Simulation summary

Sc5Co4Zn [P4/mmm] by DFT (r2SCAN) => distance between the nearest scandium and cobalt atoms 2.68 Å, distance between the nearest scandium and zinc atoms 2.90 Å
As$_6$CaO$_{24}$Ti$_4$ [R$\bar{3}$] by DFT (r2SCAN) => distance between the nearest arsenic and oxygen atoms 1.68 Å, distance between the nearest titanium and oxygen atoms 1.87 Å, distance between the nearest calcium and oxygen atoms 2.42 Å